Computed values

Zr3SnO8 (space group I-42m) | RPA@r2SCAN (remark: doubtful: the cell and its end members may not have kept one structure) | alloy formation enthalpy from the P42/nmc parent compounds ZrO2 and SnO2 -10.22 meV atom⁻¹